DFT results

compound  symmetry  functional  bare Drude plasma energy [eV]  minimum Drude plasma frequency over polarization directions [eV]  energy of the lowest-lying plasmon [eV]  solar absorptivity of the opaque material [%]  luminous transmittance T_lum for a 10 nm thin film [%]  hyperbolic bandwidth [eV]
La3Ga2Si2  #12  r²SCAN  2.38  2.08  13.11  48  24  0.00